[DD-r²SCANH] FrPbF3 [R3c], In substituting for Pb, 1 in 6: computed HOMO-LUMO energy gap ΔE_HL = 2.532 eV, total spin magnetic moment of the cell = 1 μB, largest on-site spin moment = 0.501 μB